Calculated properties

Task: estimate the rev-vdW-DF2 result for Mo(NH₃)F₃* dissociation to Mo(NH₃)F₂* and F* on the Mo/N termination of β-Mo₂N(001).
Answer: stretched Mo-F bond length in the TS geometry (bond breaking) 3.64 Å, ν_imag of the transition state (magnitude, slab frozen) 104 1/cm, net Bader charge on the adsorbate in the activated complex -1.11 e and ZPE correction to E_a,fwd -0.02 eV

Q: What does rev-vdW-DF2 give for the reaction MoF* → Mo* + F* on Mo(111)?
A: The stretched Mo-F bond length in the TS geometry (bond breaking) is 3.62 Å, the ν_imag of the transition state (magnitude, slab frozen) is 23 1/cm, the net Bader charge on the adsorbate in the activated complex is -0.79 e and the ZPE correction to E_a,fwd is -0.01 eV.